Computed values

HSE06 predicts that the point defect Al<sub>W</sub> in monoclinic WP<sub>2</sub> (substitution level 1/12) has a density of states within about 0.4 eV of the Fermi level of 0.198 states/eV per atom.